Task: estimate the r2SCAN+rVV10 with HSE06 band edges result for bcc Cr(111) on top of rhombohedral InSe(0001), fit 2 (remark: this method failed a lab check: a barrier's change between two metals on one substrate).
Answer: Schottky barrier height for electrons 0.690 eV and Schottky barrier height for holes 0.434 eV